Formula & Symmetry & System & Method & Result \\
\hline
rhombohedral ordered AlP$_{0.5}$Sb$_{0.5}$ & R3m & (11$\bar{2}$0) slab, 12.4 Å film & DFT (r2SCAN) & mean nearest-neighbour (NN) spacing 2.428 angstrom; slab thickness between the outermost nuclei 11.39 angstrom; shortest interatomic contact 2.317 angstrom \\
orthorhombic ordered Hf$_{0.2}$Ti$_{0.8}$N & Immm & (001) slab, 22.9 Å film & DFT-PBE & mean nearest-neighbour (NN) spacing 2.099 angstrom; slab thickness between the outermost nuclei 21.34 angstrom; shortest interatomic contact 2.007 angstrom \\
NiAs-type FeSe & - & (10$\bar{1}$0) slab, 6.6 Å film & DFT-PBE & mean nearest-neighbour (NN) spacing 2.407 angstrom; slab thickness between the outermost nuclei 5.752 angstrom; shortest interatomic contact 2.268 angstrom \\
orthorhombic AlB$_2$Fe$_2$ & Cmmm & (100) slab, 8.7 Å film & DFT-PBEsol & mean nearest-neighbour (NN) spacing 1.976 angstrom; slab thickness between the outermost nuclei 7.284 angstrom; shortest interatomic contact 1.748 angstrom \\
Sr2PdO3 & - & (001) film, about 13 Å thick, with Pb for the outermost Sr & DFT-PBEsol & mean nearest-neighbour (NN) spacing 2.169 angstrom; distance between the outermost atomic planes 10.33 angstrom; nearest-neighbour distance from a substitution site to the rest of the slab 2.544 angstrom \\
TaNbN2 & P-6m2 & (11-20) surface, 7.4 Å film & DFT-PBEsol & mean nearest-neighbour (NN) spacing 2.090 angstrom; slab thickness between the outermost nuclei 5.866 angstrom; shortest interatomic contact 1.998 angstrom \\
MoRuGe2 & P21 & (100) surface, 9.8 Å film & DFT-PBEsol & mean nearest-neighbour (NN) spacing 2.465 angstrom; slab thickness between the outermost nuclei 8.879 angstrom; shortest interatomic contact 2.391 angstrom \\
tetragonal NiRuSi$_4$ & P4/mmm & (101) slab, 6.3 Å film & DFT-PBEsol & mean nearest-neighbour (NN) spacing 2.312 angstrom; slab thickness between the outermost nuclei 4.487 angstrom; shortest interatomic contact 2.256 angstrom \\
In & - & slab model of the (001) surface, about 9 Å thick, with Au for the outermost In & DFT-PBEsol & mean nearest-neighbour (NN) spacing 2.773 angstrom; distance between the outermost atomic planes 4.999 angstrom; nearest-neighbour distance from a substitution site to the rest of the slab 2.773 angstrom \\
zinc-blende InP & F-43m & (110) surface, 12.5 Å film & DFT-PBEsol & mean nearest-neighbour (NN) spacing 2.526 angstrom; slab thickness between the outermost nuclei 10.87 angstrom; shortest interatomic contact 2.511 angstrom \\
pretulite (O$_4$PSc) & - & (110) slab, 7.0 Å film & DFT-PBEsol & mean nearest-neighbour (NN) spacing 1.646 angstrom; slab thickness between the outermost nuclei 6.459 angstrom; shortest interatomic contact 1.543 angstrom \\
rhombohedral C$_2$TaTi & R$\bar{3}$m & (10$\bar{1}$0) slab, 4.5 Å film & DFT-PBEsol & mean nearest-neighbour (NN) spacing 2.030 angstrom; slab thickness between the outermost nuclei 3.402 angstrom; shortest interatomic contact 2.000 angstrom \\
C54 Ge$_2$Ti & Fddd & (010) slab, 13.0 Å film & DFT-PBE & mean nearest-neighbour (NN) spacing 2.626 angstrom; slab thickness between the outermost nuclei 12.04 angstrom; shortest interatomic contact 2.574 angstrom \\
trigonal S$_8$SnTi$_3$ & P$\bar{3}$m1 & 2D sheet, 1 layer & PBE+D3(BJ) & mean nearest-neighbour (NN) spacing 2.447 angstrom; distance between the outermost atomic planes 2.905 angstrom; cell length a 6.932 angstrom \\
ThRu2Ge2 & I4/mmm & (100) surface, 8.5 Å film & DFT (r2SCAN) & mean nearest-neighbour (NN) spacing 2.547 angstrom; slab thickness between the outermost nuclei 6.735 angstrom; shortest interatomic contact 2.377 angstrom \\
orthorhombic B$_2$Fe$_3$Ni & Fmm2 & (110) slab, 5.3 Å film & DFT (LDA) & mean nearest-neighbour (NN) spacing 2.021 angstrom; slab thickness between the outermost nuclei 4.487 angstrom; shortest interatomic contact 1.936 angstrom \\